compound; symmetry; system; functional; Debye temperature ΘD from the average sound velocity [K]; measured
orthorhombic magnesium telluride (MgTe); No. 36; -; DFT (PBEsol); 178.8; -
hcp hafnium; -; -; DFT (PBEsol); 241.2; Debye temperature = 252 K (99.96% purity)
tetragonal B1 Li1 O4 Pb1; No. 82; -; DFT (PBEsol); 350.9; -
Sr4S3O; Pm-3m; -; DFT (PBEsol); 353.5; -
indium nitride (InN); -; -1.6% (0001) biaxial strain; DFT (PBEsol); 370.1; unstrained InN (P63mc): Debye temperature = 660 K (calorimetric, fit over narrow temperature range, heat capacity Debye fit)
tetragonal NiCuAl2 intermetallic; No. 123; -; DFT (r2SCAN); 513.2; -
ScPb3Se4; Pm-3m; -; DFT (PBEsol); 197.9; -
monoclinic Fe1 S1 Se1; No. 10; superlattice, 1/1 stacking; PET-OMat-S (machine-learned potential); 540.9; -
tetragonal WCo2Ag intermetallic; No. 123; -; DFT (PBEsol); 309.5; -
tetragonal ZnAlInSe4 (zinc aluminum indium selenide); No. 82; -; PET-OMAD-S (machine-learned potential); 234.1; -
alpha-molybdenum diboride; No. 191; -; DFT (PBEsol); 759.0; MoB2 (phase not stated): Debye temperature = 534 K (calorimetric, low-temperature heat capacity)
NaSbN2; R-3m; -; DFT (PBEsol); 511.1; -